First-principles data

C1 Ga2 Ni5 in Cmmm; r2SCAN; cell volume per atom 10.9 Å³/atom
NbIr3 in Pm-3m; r2SCAN; theoretical bandgap 0.00 eV